First-principles data

| Crystal | Space group | Method | D_calc [g/cc] | Decomposition energy (negative if stable) [meV atom⁻¹] | Cohesive energy [eV atom⁻¹] |
|---|---|---|---|---|---|
| CaFeOSe | Cmc21 | DFT-r2SCAN | 4.22 | 45 | 4.86 |